Calculated properties

Formula	Case	Functional	Remark	Threshold recoil energy [eV]	Threshold recoil energy normalized to the frozen-atom removal energy
initially bare Si(100), with buckled dimers (p(2×2)), then modified (added F: 3.4 per nm²)	recoil ejection of SiF from the surface, kick along the outward normal to the group SiF as a whole, which has 3 Si-Si bonds to the surface and whose Si lies 1.52 Å below the highest atom, 1.18 nm² cell at 0 K	r2SCAN molecular dynamics	this method missed its lab check on differences between elements' cohesive energies; the threshold for a recoil of one of its atoms alone could be quite different	8.33	1.34